With rev-vdW-DF2//r2SCAN+rVV10, we obtain for the reaction O-H* + InMe3 → O-InMe2* + CH4 (first ligand exchange) on hydroxylated monoclinic HfO2(001), with 7.6 bridging OH per nm² (cell area 1.06 nm²) (remark: not checked against measurements) an E_ads before reaction (negative = bound) of -0.96 eV, a reaction energy with reactants and products at infinite separation of -1.93 eV, a reaction energy from isolated reactants to adsorbed products (before desorption) of -2.13 eV and an energy of desorption of the volatile reaction product of 0.21 eV.

Calculations on the reaction GeCl4(g) → GeCl3* + Cl* (dissociative adsorption) at two neighbouring rebonded atoms at a step's foot (bare Si and bare Si) on H-covered Si(001)-(2×1) with rebonded SB step edges, apart from the reacting sites (4.73 nm² supercell) with RPBE//r2SCAN+rVV10 (remark: not checked against measurements) yield a reactant adsorption energy (negative if bound) of 0.24 eV and an E(product) − E(separated reactants) of -2.50 eV.

Calculations on the etch step (*NH)2(*O)SiF + H2O(g) → (*NH)(*O)SiF(OH) + *NH2 (H2O breaking the Si-N back bond; NH in place of two of the site's O neighbours) on hydroxylated (101) surface of α-cristobalite SiO₂ with 4.9 single silanol groups nm⁻² (1.63 nm² supercell) with r2SCAN+rVV10 (remark: not checked against measurements) yield a reactant adsorption energy before reaction (negative means binding) of -0.66 eV and an energy of the product relative to the separated reactants of -0.14 eV.

Calculations on the reaction N-SiH2I* + H → N-SiHI* + H2 (hydrogen abstraction by a radical; following N-H* + SiH2I2 → N-SiH2I* + HI; the grafted Si is bonded to one NH of the surface) on (0001) surface of β-Si₃N₄ covered with NH₂ (6.0 nm⁻²) and NH (6.0 nm⁻²) (cell area 1.50 nm²) with HSE06-D3(BJ)//r2SCAN+rVV10 with a CCSD(T) cluster correction (remark: not checked against measurements; no other adsorption site was searched) yield an E_ads before reaction (negative = bound) of 0.01 eV.

Calculations on the reaction O-H* + SnCl4 → O-SnCl3* + HCl (first ligand exchange) on hydroxylated β-Ga₂O₃ substrate, (010) face, OH site density 5.8 nm^-2 (terminal) and 5.8 nm^-2 (bridging) (1.37 nm² supercell) with HSE06-D3(BJ)//r2SCAN+rVV10 (remark: not checked against measurements) yield a reactant adsorption energy (negative if bound) of -1.88 eV, an energy of the separated products relative to the separated reactants of -0.46 eV, an overall reaction energy at the best site found, separated reactants to separated products of -1.25 eV, a reaction energy from separated reactants to adsorbed products, before desorption of -0.63 eV and a desorption energy of the volatile product of 0.17 eV.

Calculations on the reaction H2(g) → H* + H* (dissociative adsorption) at the two atoms of one dimer (bare As and bare As) on clean GaAs(001) with the c(4×4)β reconstruction (central dimer of the block, 1.28 nm² surface cell) with RPBE//r2SCAN+rVV10 (remark: not checked against measurements) yield a reactant adsorption energy (negative if bound) of 0.03 eV.

With r2SCAN+rVV10, we obtain for the reaction AsH3(g) → AsH2* + H* (dissociative adsorption) at two bonded surface atoms (bare Ge and bare Ge) on H/Si(110) surface, H-covered everywhere but the reaction site (1.25 nm² supercell) (remark: not checked against measurements) a reactant adsorption energy (negative if bound) of -0.68 eV and an E(product) − E(separated reactants) of -1.91 eV.

Calculations on the reaction NH3(g) → NH2* + H* (dissociative adsorption; NH2 goes to the Ga atom and H to the N atom) at two bonded surface atoms (bare Ga and bare N) on clean GaN(11-20) (1.14 nm² cell) with HSE06-D3(BJ)//r2SCAN+rVV10 (remark: not checked against measurements) yield a reactant adsorption energy (negative if bound) of -1.75 eV and an E(product) − E(separated reactants) of -1.39 eV.

With rev-vdW-DF2//r2SCAN+rVV10, we obtain for the reaction SiH4(g) → SiH3* + H* (dissociative adsorption) at the two atoms of one dimer (bare Si and bare Si) on clean Si(001)-2x1, one subsurface Sn just under the site (2.36 nm² supercell) (remark: not checked against measurements) a reactant adsorption energy (negative if bound) of -0.32 eV and an E(product) − E(separated reactants) of -2.01 eV.

With HSE06-D3(BJ)//r2SCAN+rVV10, we obtain for the ligand transfer F* + BCl3 → Cl* + BFCl2, which hands Cl to a top Y atom (originally bonded to 8 F) on YF3(010) (1.66 nm² cell) (remark: not checked against measurements) a reactant adsorption energy before reaction (negative means binding) of -0.98 eV, a ΔE (separated reactants → separated products) of -0.54 eV, a reaction energy from the separated reactants to the adsorbed products, before desorption of -0.86 eV and an energy to desorb the gaseous product of 0.32 eV.

Calculations on the reaction SiH2Cl2(g) + H* → SiH2Cl* + HCl(g) (exchange with a surface group; the two bonds swap partners) at a surface C atom on H-covered 4H-SiC(000-1) (0.98 nm² cell) with rev-vdW-DF2//r2SCAN+rVV10 (remark: not checked against measurements) yield an E_ads before reaction (negative = bound) of -0.30 eV, a reaction energy with reactants and products at infinite separation of 0.45 eV, a reaction energy from isolated reactants to adsorbed products (before desorption) of 0.17 eV and an energy of desorption of the volatile reaction product of 0.29 eV.

With r2SCAN+rVV10, we obtain for the reaction AsH2C(CH3)3(g) → AsHC(CH3)3* + H* (dissociative adsorption) at two bonded surface atoms (bare Ge and bare Ge) on otherwise H-covered Ge(110) (1.36 nm² cell) (remark: not checked against measurements) a reactant adsorption energy (negative if bound) of -1.09 eV and an E(product) − E(separated reactants) of -1.64 eV.

Calculations on the reaction GaCH3(g) + H* → GaH(CH3)* (insertion in a surface bond) at a surface Al atom on H-precovered AlN(0001) (0.75 ML H coverage, 1.00 nm² surface cell) with HSE06-D3(BJ)//r2SCAN+rVV10 (remark: not checked against measurements) yield a reactant adsorption energy (negative if bound) of -2.99 eV.

Calculations on the reaction O-H* + Si(nPr)Cl3 → O-Si(nPr)Cl2* + HCl (first ligand exchange) on hydroxylated α-Al₂O₃ substrate, (0001) face, bridging OH site density 15.3 nm⁻² (1.37 nm² supercell) with rev-vdW-DF2//r2SCAN+rVV10 (remark: not checked against measurements) yield a reactant adsorption energy (negative if bound) of -0.62 eV, an energy of the separated products relative to the separated reactants of -0.16 eV, an overall reaction energy at the best site found, separated reactants to separated products of -0.38 eV, a reaction energy from separated reactants to adsorbed products, before desorption of -0.62 eV and a desorption energy of the volatile product of 0.46 eV.

With rev-vdW-DF2//r2SCAN+rVV10, we obtain for the reaction BH3 → BH2* + H* (dissociative adsorption) on bare Ru(0001) surface (1.01 nm² supercell) (remark: not checked against measurements) a reactant adsorption energy (negative if bound) of -2.95 eV and an E(product) − E(separated reactants) of -2.85 eV.

With HSE06-D3(BJ)//r2SCAN+rVV10, we obtain for the reaction O-H* + SiMe3(NMe2) → O-SiMe3* + HNMe2 (first ligand exchange) on hydroxylated rutile SnO2(110), with 4.7 terminal OH and 4.7 bridging OH per nm² (1.29 nm² cell) (remark: not checked against measurements; sensitive to the slab's thickness) a reactant adsorption energy (negative if bound) of -0.82 eV, an energy of the separated products relative to the separated reactants of -0.89 eV, a reaction energy from separated reactants to adsorbed products, before desorption of -1.03 eV and a desorption energy of the volatile product of 0.14 eV.

With HSE06-D3(BJ)//r2SCAN+rVV10, we obtain for the reaction SiHCl3(g) → SiHCl2* + Cl* (dissociative adsorption; SiHCl2 goes to the Ge atom and Cl to the Si atom) at the two atoms of one dimer (bare Si and bare Ge) on otherwise H-covered Si0.75Ge0.25(001)-2×1, strained to the lattice of Si (−1.0%) (2.36 nm² cell) (remark: not checked against measurements; one random arrangement of the alloy) a reactant adsorption energy (negative if bound) of -0.54 eV and an E(product) − E(separated reactants) of -2.38 eV.